Calculated properties

According to r²SCAN+D3(BJ), Td-WTe2 has a formation enthalpy of -0.12 eV per atom. In experiments on WTe2 (Pmn21), the formation enthalpy is -38 kJ/mol (single crystal, 298.15 K, fluorine combustion calorimetry).